Task: estimate the DFT-r2SCAN result for Bi substituting for Al at the Σ7 (321)[-111] symmetric tilt grain boundary in fcc Al (one Bi atom per 0.30 nm² of boundary, pulled along its normal at 0 K with the lateral lattice held, 52-site bicrystal 4.9 Å across at its narrowest with boundaries 14 Å apart) (remark: a rearranged structure's, as it gave way in part first, so it may depend much on the loading steps).
Answer: mean lateral stress (at the highest normal stress, tension positive) 3.7 GPa and shear stress on the boundary plane (at the highest normal stress) 0.0 GPa

Q: What does DFT-r2SCAN give for interstitial B at the Σ9 (114)[1-10] symmetric tilt grain boundary in bcc W (one B atom per 0.21 nm² of boundary, pulled along its normal at 0 K with the lateral lattice held, 34-site bicrystal 4.5 Å across at its narrowest with boundaries 13 Å apart)?
A: The mean lateral stress (at the highest normal stress, tension positive) is 26.6 GPa and the shear stress on the boundary plane (at the highest normal stress) is 0.0 GPa.

Task: estimate the DFT-r2SCAN result for Re substituting for Mo at the Σ5 (310)[001] symmetric tilt grain boundary in bcc Mo (0.31 nm² of boundary per Re atom, tensile test along the boundary normal at T = 0 K, in-plane lattice constants held fixed, 52-site bicrystal, shortest in-plane dimension 5.2 Å, boundary separation 13 Å).
Answer: mean lateral stress (at the highest normal stress, tension positive) 15.5 GPa and shear stress on the boundary plane (at the highest normal stress) 0.0 GPa